DFT results

r2SCAN meta-GGA run on Bi1 I6 K1 Mg1 [P312, trigonal] finished: elastic constant C33 = 11.44 GPa, elastic constant C44 = 5.16 GPa, Poisson's ratio (Hill average) = 0.309, longitudinal speed of sound in a polycrystal = 2.105 km/s, transverse speed of sound in a polycrystal = 1.107 km/s, elastic Debye temperature = 104.1 K
HSE06 hybrid DFT run on Au6 Sn5 [C2/c, monoclinic], constrained to the Cu6Sn5 lattice finished: theoretical band gap = 0.00 eV
OFR2 run on NbAu2 [P6/mmm] finished: density of states within about 0.2 eV of the Fermi level = 0.320 states/eV per atom, mean Fermi velocity = 6.008 10⁵ m/s
r2SCAN+rVV10 run on Cl2 Cr1 O2 Tl1 [Pmm2, orthorhombic], FM finished: energy of formation = -1.40 eV per atom
DFT-LDA run on S1 Te1 V1 [P2/m, monoclinic] finished: density of states within about 0.2 eV of the Fermi level = 0.787 states/eV per atom, largest spin moment on one atom = 0.000 μB
r2SCAN meta-GGA run on Ni3Bi2Te2 [C2/m] finished: energy of formation = -0.12 eV per atom
DFT-LDA run on monoclinic L-histidine (C6H9N3O2) finished: hole mass (harmonic mean over directions) = 3.266 m_e
r2SCAN meta-GGA run on Al5 Ta1 [R32, rhombohedral] finished: density of states within about 0.2 eV of the Fermi level = 0.200 states/eV per atom
r2SCAN meta-GGA run on Cr1 N4 Ti1 V2 [Cmmm, orthorhombic] (remark: doubtful) finished: volume = 9.2 Å³ per atom
r2SCAN meta-GGA run on Al1 Cr3 N2 [P63/mmc, hexagonal] finished: bulk modulus = 180 GPa
DFT-LDA run on Cu4 Ta3 [I4/mmm, tetragonal] finished: volume = 13.8 Å³ per atom
HSE06 hybrid DFT run on Cr2 S6 Ti1 [C2/m, monoclinic], +1.5% [010] uniaxial strain, lateral dimensions fixed finished: density of states within about 0.2 eV of the Fermi level = 0.316 states/eV per atom, spin polarisation near the Fermi level = 38.22 %, largest spin moment on one atom = 2.827 μB
DFT-LDA run on Co6 Mo1 Ti1 [P-6m2, hexagonal], external pressure of 4 GPa finished: theoretical band gap = 0.00 eV
DFT (PBEsol) run on Ga2 In2 P1 Sb3 [P3m1, trigonal] finished: shear modulus (Hill average) = 23.41 GPa, Young's modulus (Hill average) = 60.58 GPa, elastic constant C11 = 78.34 GPa, elastic constant C12 = 35.55 GPa, elastic constant C13 = 27.06 GPa, elastic constant C33 = 106.1 GPa
DFT (PBEsol) run on Cr2 Mn1 V5 [I4/mmm, tetragonal], constrained to the TiV5Cr2 lattice finished: bulk modulus = 180 GPa
r2SCAN meta-GGA run on L12 TiAl3, -2% uniaxial deformation along [110] finished: lowest optical phonon at the zone centre (negative if imaginary) = 271.4 cm⁻¹